First-principles data

Cd2La5Sr (P4/mmm) | r2SCAN | volume 34.5 A^3/atom